Computed values

* Zr₄BN₃ in Pm3̄m: r²SCAN unit-cell parameter a 4.656 Å, theoretical density 6.870 g/cm^3, mean distance to the closest neighbouring atom 2.328 Å
* RbCdClBr₂ in P2₁/m, (001) in-plane biaxial strain of -0.75%: PBEsol (remark: without LO-TO splitting) ω_max(Γ) 251 cm⁻¹
* LaRhF₆ in R3̄: SevenNet-l3i5 (machine-learned potential) volume per atom 19.7 A^3/atom
* BaAgAuSiSe4 in C2: r²SCAN heat of formation -0.90 eV per atom
* ZrReSe3Te in P3m1, at 4 GPa: HSE06 density of states N(E) averaged over approximately EF ± 0.2 eV 0.374 states/eV per atom
* W₂Al in I4/mcm: PET-MAD-S 1.6 (machine-learned potential) bulk elastic modulus 225 GPa
* PbSnSeTe in Pmm2: PBEsol+SOC theoretical energy gap 0.00 eV
* SrCaNb₂B₈ in Immm: PET-OMat-S (machine-learned potential) volume per atom 10.9 A^3/atom
* ZrNb2Pt in P42/mmc: LDA density of states N(E) averaged over approximately EF ± 0.2 eV 0.742 states/eV per atom
* GaSb3SeTe5 in Pm: LDA (remark: doubtful: it includes the strain energy of another functional's geometry) heat of formation -0.14 eV per atom
* NaZr₂BiTe₂ in R3̄m, 1.5 GPa: r²SCAN volume per atom 27.3 A^3/atom
* InBi in P4/nmm, (001) in-plane biaxial strain of +2.4%: rev-vdW-DF2 (remark: doubtful) density of states N(E) averaged over approximately EF ± 0.2 eV 0.370 states/eV per atom, strain-induced change in total energy 6.280 meV/atom
* ordered Ba₀.₅Ca₁.₅La in P4/mmm: AM05 density of states N(E) averaged over approximately EF ± 0.4 eV 1.542 states/eV per atom
* V₆AlZn in Amm2: PBEsol electrical resistivity at 300 K 84.4 uOhm cm
* Sr₂O₅I in C2: HSE06 density of states N(E) averaged over approximately EF ± 0.2 eV 0.355 states/eV per atom
* InAl₃Ga₃P₄Sb₃ in Cm, (001) in-plane biaxial strain of -3%: DSH theoretical energy gap 0.84 eV